First-principles data

Within rVV10, GeBiSbTe4 (R-3m) is found to have a lowest zone-center optical phonon frequency (negative if imaginary) of -25.05 cm⁻¹.

Within GGA-PBEsol, Ta4C3N (Fmm2, No. 42) is found to have a total density of states (TDOS) at EF of 0.619 states/eV per atom.

Within r2SCAN+rVV10, an isolated sheet of ordered WS0.5Se1.5 (remark: doubtful) is found to have an ionization potential (IP) of 5.33 eV.

Within GGA-PBE, ordered Sn0.5Si0.5O2 (P-3m1, No. 164) is found to have a V/N of 22.3 Å³ per atom.

Within GGA-PBE, an isolated sheet of bismuth telluride (Bi2Te3) is found to have a mean NN distance of 3.119 angstrom, a separation of the outermost nuclei along the surface normal of 7.567 angstrom, a lattice constant a of 4.420 angstrom and a mean first-shell distance at the Te site of 3.180 angstrom.

Al2Zn5Co6 (P63/mmc, No. 194) was studied in GGA-PBE, where its E_f equals -0.07 eV atom⁻¹.

PtCo3Si4 (R3, No. 146) (+2.4% shear deformation between [0001] and [1-100]) was studied in GGA-PBE, where its DOS near EF (about ±0.2 eV) equals 0.451 states/eV per atom, its E(ε) − E(0) equals 1.558 meV/atom and its shear stress equals 1.753 GPa.

ReMoS4 (R3m, No. 160) was studied in rev-vdW-DF2, where its E_f equals -0.71 eV atom⁻¹.

Within PET-OMat-S (machine-learned potential), Mg2SbBr (P-6m2) is found to have an E_f of -0.68 eV atom⁻¹.

Within r2SCAN+D3(BJ), TaWSe4 (P-3m1) is found to have a V/N of 21.4 Å³ per atom.

Sn2AlLiP4 (I-4, No. 82) was studied in PET-OMat-S (machine-learned potential), where its V/N equals 23.4 Å³ per atom.

Within GGA-PBE, NbW2Mo3 (C2/m) (+1.6% biaxial strain in the (001) plane) is found to have a DOS near EF (about ±0.2 eV) of 0.492 states/eV per atom.